Task: estimate the HSE06 on r2SCAN geometries result for an H on metal at an O vacancy holding one H (charge +1) in amorphous ternary oxide containing indium and gallium in a mole ratio of 3 to 1 (remark: such values missed their lab check, which had only other elements; a learned potential made the glass; some sites aren't minima in HSE06; some sites include a lasting rearrangement of the glass).
Answer: arithmetic mean of the ²H C_Q magnitudes at 24 sites 0.048 MHz, lowest absolute value of C_Q(²H) across 24 sites 0.024 MHz, maximum magnitude of the ²H quadrupolar coupling constant C_Q over 24 sites 0.083 MHz, 1σ scatter of absolute ²H C_Q values over 24 sites 0.018 MHz, average of abs(C_Q) for hydrogen-2 over the 9 sites where it is bound to 2 In 0.042 MHz and average of abs(C_Q) for hydrogen-2 over the 5 sites where it is bound to 3 In 0.030 MHz